compound; method; remark; result
the reaction C2H6* → 2 CH3* on Si-terminated hexagonal MoSi2(10-11); rev-vdW-DF2; "this method missed its lab check; only an estimate, as no saddle converged"; "barrier height from the adsorbed reactant to the transition state 2.39 eV; energy of the activated complex relative to the reactant in the gas phase 2.14 eV"
dissociation of Al(CH₃CH(CH₂)CH₃)Cl₂* into Al(CH₃CH(CH₂)CH₃)Cl* and Cl* on Al-terminated RuAl(100); rev-vdW-DF2; this method missed its lab check; "barrier height from the adsorbed reactant to the transition state 0.51 eV; energy of the activated complex relative to the reactant in the gas phase -1.85 eV"
reaction Ti(N(CH3)2)Cp(NH)* → Ti(N(CH3)2)(Cp)* + NH* on N/Ti-terminated TiN(100); RPBE//rev-vdW-DF2; -; barrier height from the adsorbed reactant to the transition state 2.35 eV
splitting of chemisorbed Hf(NH) into a hafnium adatom and adsorbed NH on HfN(100) with a mixed hafnium/nitrogen termination; r2SCAN+rVV10//rev-vdW-DF2; "the same calculation in rev-vdW-DF2 missed its lab check; the program warned about an electronic state"; barrier height from the adsorbed reactant to the transition state 2.21 eV
the reaction CCHC* → CCC* + H* on Al-terminated Al3Ti(110); r2SCAN+rVV10//rev-vdW-DF2; the same calculation in rev-vdW-DF2 missed its lab check; barrier height from the adsorbed reactant to the transition state 1.52 eV
SiH₂Br(a) → SiH₂(a) + Br(a) on the Si-terminated (111) face of TiSi₂, Strukturbericht C54; r2SCAN+rVV10//rev-vdW-DF2; the same calculation in rev-vdW-DF2 missed its lab check; barrier height from the adsorbed reactant to the transition state 0.09 eV
decomposition of surface-bound CH₃CH(CH₃)O to surface-bound CH₃C(CH₃)O and hydrogen adatom on Rh(111); rev-vdW-DF2; this method missed its lab check; barrier height from the adsorbed reactant to the transition state 0.60 eV
decomposition of surface-bound CHCHCH₂O to surface-bound CCHCH₂O and hydrogen adatom on Co(0001); rev-vdW-DF2; this method missed its lab check; barrier height from the adsorbed reactant to the transition state 0.26 eV
the reaction cyclo[CCH2CHCHCHCHCH2CH]* → cyclo[CCH2CHCHCHCHCHCH]* + H* on Al-terminated θ-CuAl2(001); r2SCAN+rVV10//rev-vdW-DF2; the same calculation in rev-vdW-DF2 missed its lab check; barrier height from the adsorbed reactant to the transition state 1.17 eV
CCHCHC* dissociation to 2 CHC* on the Al/Ni termination of NiAl(110); r2SCAN+rVV10//rev-vdW-DF2; the same calculation in rev-vdW-DF2 missed its lab check; barrier height from the adsorbed reactant to the transition state 1.31 eV
bond scission of adsorbed SiIN(CH₃)₂ that gives N(CH₃)₂* and SiI* on the Si-terminated (110) surface of Mo₃Si; r2SCAN+rVV10//rev-vdW-DF2; the same calculation in rev-vdW-DF2 missed its lab check; barrier height from the adsorbed reactant to the transition state 0.66 eV
MoI₂* decomposition to MoI* + I* over Mo/N-terminated β-Mo₂N(001); rev-vdW-DF2; "this method missed its lab check; the program warned about an electronic state"; barrier height from the adsorbed reactant to the transition state 0.07 eV